{"formula": "amorphous SiO₂ with 4.1×10¹⁴ OH/cm²", "case": "reaction O-H* + MoF6 → O-MoF5* + HF at a full inhibitor layer of acetic acid (bound by AcOH + OH* → C2H3O2* + H2O; 3.4 per nm²), 1.45 nm² periodic slab, gas held at 10 Pa", "xc": "transition-state theory on r2SCAN+rVV10", "remark": "not checked against measurements; one patch of a glass that a learned potential made; the slab has a lower form; with estimated vibrations", "log10(ν / s⁻¹) of the reaction out of the adsorbed state at 400 °C": 13.2, "common logarithm of the forward reaction rate coefficient (per second, from the adsorbed state) at 400 °C": -2.1}